When ordered Sc0.25In0.75N [P63mc, No. 186] is calculated with HSE06, the calculated smallest direct gap is 2.21 eV.
When CoRuO2(BO3) [C2221] is calculated with r²SCAN+U, the calculated smallest direct gap is 0.52 eV.